DFT results

Calculations on trigonal ZrPtSnSe₆ in P3m1 with rev-vdW-DF2 yield an E_f of -0.69 eV per atom.
With SevenNet-0 (machine-learned potential), we obtain for hexagonal BaHgPb in P6₃/mmc an E_f of -0.54 eV per atom.
Calculations on orthorhombic Rb₈AgAuBr₆ in Immm with r2SCAN+rVV10 (remark: doubtful: it includes the strain energy of another functional's geometry) yield an E_f of -1.58 eV per atom.
Calculations on tetragonal SiSn in I-4m2 with DFT-PBEsol yield an E_f of 0.27 eV per atom.
With DFT (r2SCAN), we obtain for SrPt2B2 in Fddd an E_f of -0.60 eV per atom.
Calculations on Sn6PdSe2 in P-62m with hybrid DFT (HSE06) yield an E_f of -0.05 eV per atom.
Calculations on monoclinic SnTiSe₄ in C2 with rVV10 yield an E_f of -0.64 eV per atom.
Calculations on rhombohedral Pb₃Cd₂Se₂Te₃ in R3m with rSCAN (remark: doubtful: it includes the strain energy of another functional's geometry) yield an E_f of -0.52 eV per atom.